| formula | symmetry | theory | mean Nb-site bond distance (CN = 5) [angstrom] |
|---|---|---|---|
| Pb3ZrNb2O9 | Pm | PBE | 2.041 |